Q: What does optB86b-vdW give for a parallel bilayer of CdI2-type ZnCl2 on H-MoTe2 in AbA AbC stacking (sites labeled bottom to top, uppercase for anions and lowercase for cations, strained to the same lattice parameter) (remark: not checked against measurements)?
A: The electrostatic potential step (vacuum above minus below) is 82.3 mV.

Q: What does r²SCAN+rVV10 give for perovskite SrTiO3:In,Nb (1 In_Ti + 1 Nb_Ti per 4 f.u.) (lowest-energy configuration found, zero stress, space group P1, pseudocubic axes with a ≤ b ≤ c) (remark: not checked against measurements)?
A: The lattice constant a is 3.964 Å, the lattice constant b is 3.970 Å, the lattice constant c is 4.001 Å, the volume per formula unit is 62.97 Å³, the mean bond angle at the anions that join octahedra is 165.0 degrees and the largest deviation of a cell angle from 90° is 0.2 degrees.